Calculated properties

[DFT-HSE06] Y2ZrNiCu2Al3 (Amm2) (remark: doubtful: it relaxed to a cell whose proportions differ from the given one's by over 8%): volume = 18.0 Å³/atom
[mBEEF] BaSe2S (P-421m), uniaxial strain ε = -2% along [100]: volume = 29.4 Å³/atom